Calculated properties

Y6SnP2Se3 (space group C2/m, monoclinic) by r²SCAN => ε′(633 nm) 4.0, ε″(633 nm) 7.2
Ba2Rh3IrSn4 (space group P-4m2, tetragonal) by r²SCAN => ε′(633 nm) -2.4, ε″(633 nm) 14
BaSc2Pt9 (space group R-3m) by r²SCAN => ε′(633 nm) -9.1, ε″(633 nm) 28
La6In5Ge (space group Cmmm, orthorhombic) by r²SCAN => ε′(633 nm) -2.1, ε″(633 nm) 25
CaCuAuP (space group P4/nmm) by r²SCAN => ε′(633 nm) 0.18, ε″(633 nm) 8.9
TaIr2Cu (space group I4/mmm) by r²SCAN => ε′(633 nm) 0.57, ε″(633 nm) 16
La2Cu3InGe4 (space group P-4m2, tetragonal) by r²SCAN => ε′(633 nm) 2.8, ε″(633 nm) 23
TaPd5Al4 (space group P4/mmm, tetragonal) by r²SCAN => ε′(633 nm) -8.6, ε″(633 nm) 8.6